Calculated properties

amorphous InGaZnO4 of low density (5.24 g/cm³), H atom (of a hydroxyl; nearest O at 0.970 and 2.13 Å; its O has Zn at 2.12 Å (which has 4 O), In at 2.25 Å (5 O), In at 2.40 Å (6 O)) at interstitial H (charge +1; as a hydroxyl; nearest metals In at 2.8 Å, Zn at 2.9 Å, In at 3.0 Å, Zn at 3.0 Å and In at 3.1 Å) by HSE06 on r2SCAN geometries (remark: such values missed their lab check, which had only other elements; a learned potential made the glass; includes a lasting rearrangement of the glass) => NQCC C_Q for ²H 0.285 MHz, quadrupolar asymmetry 0.01